According to derived from AMSET without the carriers' screening of phonons (r2SCAN's bands fitted to HSE06's, with spin-orbit coupling), and from the phonons' Boltzmann equation (r2SCAN+rVV10), Cd4Se3S [Pmn21] has a peak figure of merit with electrons at 600 K for the lattice scaled from 300 K of 0.11. At the derived from AMSET without the carriers' screening of phonons (r2SCAN's bands fitted to HSE06's, with spin-orbit coupling), and from the phonons' Boltzmann equation (r2SCAN+rVV10) level, YScSe3 (yttrium scandium selenide) [Cmcm] shows a peak figure of merit with electrons at 600 K for the lattice scaled from 300 K of 0.21. At the derived from AMSET without the carriers' screening of phonons (r2SCAN's bands fitted to HSE06's, with spin-orbit coupling), and from the phonons' Boltzmann equation (r2SCAN+rVV10) level, Cs3NaS2 (cesium sodium sulfide) [Ibam] shows a peak figure of merit with electrons at 600 K for the lattice scaled from 300 K of 0.188. According to derived from AMSET without the carriers' screening of phonons (r2SCAN's bands fitted to HSE06's, with spin-orbit coupling), and from the phonons' Boltzmann equation (r2SCAN), Ag2InGaSe4 (silver indium gallium selenide) [I-4] has a peak figure of merit with electrons at 600 K for the lattice scaled from 300 K of 0.635. At the derived from AMSET without the carriers' screening of phonons (r2SCAN's bands fitted to HSE06's, with spin-orbit coupling), and from the phonons' Boltzmann equation (r2SCAN) level, AgMg2GaSe4 (silver magnesium gallium selenide) [I-42m] shows a peak figure of merit with electrons at 600 K for the lattice scaled from 300 K of 0.1882. According to derived from AMSET without the carriers' screening of phonons (r2SCAN's bands fitted to HSE06's, with spin-orbit coupling), and from the phonons' Boltzmann equation (r2SCAN), MgZn2S3 (magnesium zinc sulfide) [Cmc21] has a peak figure of merit with electrons at 600 K for the lattice scaled from 300 K of 0.0264. At the derived from AMSET without the carriers' screening of phonons (r2SCAN's bands fitted to HSE06's, with spin-orbit coupling), and from the phonons' Boltzmann equation (r2SCAN) level, MgAg2SiSe4 [Pc] (temperature: 300) shows a peak figure of merit with electrons at 600 K for the lattice scaled from 300 K of 0.628. At the derived from AMSET without the carriers' screening of phonons (r2SCAN's bands fitted to HSE06's, with spin-orbit coupling), and from the phonons' Boltzmann equation (r2SCAN) level, In2ZnGeN4 [I-42m] shows a peak figure of merit with electrons at 600 K for the lattice scaled from 300 K of 0.0148. At the derived from AMSET without the carriers' screening of phonons (r2SCAN's bands fitted to HSE06's, with spin-orbit coupling), and from the phonons' Boltzmann equation (r2SCAN+rVV10) level, CaCu2S2 (calcium copper sulfide) [P-3m1] shows a peak figure of merit with electrons at 600 K for the lattice scaled from 300 K of 0.263. According to derived from AMSET without the carriers' screening of phonons (r2SCAN's bands fitted to HSE06's, with spin-orbit coupling), and from the phonons' Boltzmann equation (r2SCAN+rVV10), ReTe2 (rhenium telluride) [P-1] has a peak figure of merit with electrons at 600 K for the lattice scaled from 300 K of 0.147. At the derived from AMSET without the carriers' screening of phonons (r2SCAN's bands fitted to HSE06's, with spin-orbit coupling), and from the phonons' Boltzmann equation (r2SCAN) level, CdAg2SiTeS3 [Cm] shows a peak figure of merit with electrons at 600 K for the lattice scaled from 300 K of 0.56. According to derived from AMSET without the carriers' screening of phonons (r2SCAN's bands fitted to HSE06's, with spin-orbit coupling), and from the phonons' Boltzmann equation (r2SCAN), Sc3InS6 (scandium indium sulfide) [R3] has a peak figure of merit with electrons at 600 K for the lattice scaled from 300 K of 0.304. According to derived from AMSET without the carriers' screening of phonons (r2SCAN's bands fitted to HSE06's, with spin-orbit coupling), and from the phonons' Boltzmann equation (r2SCAN), Be2GeSiAs4 [I-4] has a peak figure of merit with electrons at 600 K for the lattice scaled from 300 K of 0.0367. At the derived from AMSET without the carriers' screening of phonons (r2SCAN's bands fitted to HSE06's, with spin-orbit coupling), and from the phonons' Boltzmann equation (r2SCAN+rVV10) level, Cu2MgSnS4 [I-42m] shows a peak figure of merit with electrons at 600 K for the lattice scaled from 300 K of 0.121. At the derived from AMSET without the carriers' screening of phonons (r2SCAN's bands fitted to HSE06's, with spin-orbit coupling), and from the phonons' Boltzmann equation (r2SCAN) level, AgZnGaS3 (silver zinc gallium sulfide) [Cm] shows a peak figure of merit with electrons at 600 K for the lattice scaled from 300 K of 0.163. At the derived from AMSET without the carriers' screening of phonons (r2SCAN's bands fitted to HSE06's, with spin-orbit coupling), and from the phonons' Boltzmann equation (r2SCAN+rVV10) level, YBi3Te6 (yttrium bismuth telluride) [R3m] shows a peak figure of merit with electrons at 600 K for the lattice scaled from 300 K of 0.462. According to derived from AMSET without the carriers' screening of phonons (r2SCAN's bands fitted to HSE06's, with spin-orbit coupling), and from the phonons' Boltzmann equation (r2SCAN), AgCuIn10S16 [P-4m2] has a peak figure of merit with electrons at 600 K for the lattice scaled from 300 K of 0.153. At the derived from AMSET without the carriers' screening of phonons (r2SCAN's bands fitted to HSE06's, with spin-orbit coupling), and from the phonons' Boltzmann equation (r2SCAN+U) level, cubic WNa2O4 shows a peak figure of merit with electrons at 600 K for the lattice scaled from 300 K of 0.0639. At the derived from AMSET without the carriers' screening of phonons (r2SCAN's bands fitted to HSE06's, with spin-orbit coupling), and from the phonons' Boltzmann equation (r2SCAN) level, ZnCu2GeTe2S2 [Pmn21] shows a peak figure of merit with electrons at 600 K for the lattice scaled from 300 K of 0.384. According to derived from AMSET without the carriers' screening of phonons (r2SCAN's bands fitted to HSE06's, with spin-orbit coupling), and from the phonons' Boltzmann equation (r2SCAN+rVV10), zinc-blende GaP [F-43m] has a peak figure of merit with electrons at 600 K for the lattice scaled from 300 K of 0.061. At the derived from AMSET without the carriers' screening of phonons (r2SCAN's bands fitted to HSE06's, with spin-orbit coupling), and from the phonons' Boltzmann equation (r2SCAN) level, CsLa2CuSe4 (cesium lanthanum copper selenide) [Cmcm] shows a peak figure of merit with electrons at 600 K for the lattice scaled from 300 K of 0.191. According to derived from AMSET without the carriers' screening of phonons (r2SCAN's bands fitted to HSE06's, with spin-orbit coupling), and from the phonons' Boltzmann equation (r2SCAN+rVV10), Na2GeS3 [P21/c] has a peak figure of merit with electrons at 600 K for the lattice scaled from 300 K of 0.128. According to derived from AMSET without the carriers' screening of phonons (r2SCAN's bands fitted to HSE06's, with spin-orbit coupling), and from the phonons' Boltzmann equation (r2SCAN+rVV10), LaHBr2 [P63/mmc] has a peak figure of merit with electrons at 600 K for the lattice scaled from 300 K of 0.0507. At the derived from AMSET without the carriers' screening of phonons (r2SCAN's bands fitted to HSE06's, with spin-orbit coupling), and from the phonons' Boltzmann equation (r2SCAN) level, HfSnO4 (hafnium tin oxide) [Cmmm] shows a peak figure of merit with electrons at 600 K for the lattice scaled from 300 K of 0.0068. At the derived from AMSET without the carriers' screening of phonons (r2SCAN's bands fitted to HSE06's, with spin-orbit coupling), and from the phonons' Boltzmann equation (r2SCAN) level, Ag2GeO3 [P212121] shows a peak figure of merit with electrons at 600 K for the lattice scaled from 300 K of 0.196. At the derived from AMSET without the carriers' screening of phonons (r2SCAN's bands fitted to HSE06's, with spin-orbit coupling), and from the phonons' Boltzmann equation (r2SCAN+rVV10) level, MgCdSn2P4 [I-4] shows a peak figure of merit with electrons at 600 K for the lattice scaled from 300 K of 0.072.